[r2SCAN+SOC] tetragonal Cs₄TlI₅ [I4] (remark: doubtful): average electron effective mass = 0.95 mₑ
[r2SCAN meta-GGA] monoclinic NaY₂AgSe₄ [P2/m], -2% uniaxial strain along [010]: mean atomic volume = 24.6 A^3/atom